Calculated properties

PET-OMat-S (machine-learned potential) predicts that In8Ga4PNSb10 [P3m1] (remark: doubtful: the cell and its end members may not have kept one structure) has an alloy formation enthalpy from the P3m1 parent compounds In4Ga2PSb5 and In4Ga2NSb5 of 1.099 meV atom⁻¹.